NbCaN2 [R-3m] by r2SCAN+DMFT at 600 K with no U on the anions, paramagnetic, from the conductivity under 0.5 eV => plasma energy of the conductivity under 0.5 eV by DMFT 4.60 eV
chalcopyrite AISe by Boltzmann equation in r2SCAN+rVV10 => share of the lattice thermal conductivity that is tunnelling between modes at 300 K by the Boltzmann equation in r2SCAN 20.19 %, ratio of the best direction's lattice thermal conductivity to the worst's at 300 K by the Boltzmann equation in r2SCAN 1.03, lattice thermal conductivity in its worst direction at 300 K by the Boltzmann equation in r2SCAN 0.57 W/(m K), mean width of the phonons, as a share of their frequency, at 300 K by the Boltzmann equation in r2SCAN 6.18 %, mean lattice thermal conductivity in r2SCAN with dispersion forces at 300 K 0.585 W/(m K) [experiment: thermal conductivity 3 W/(m K) (298 K)]